Computed values

Formula	Symmetry	Case	Method	Lowest q = 0 optical phonon frequency ν_opt (minus sign if imaginary) [cm^-1]
Ga2Te5	I4/m, #87	-1.2% uniaxial strain along [001]	PBEsol	61.43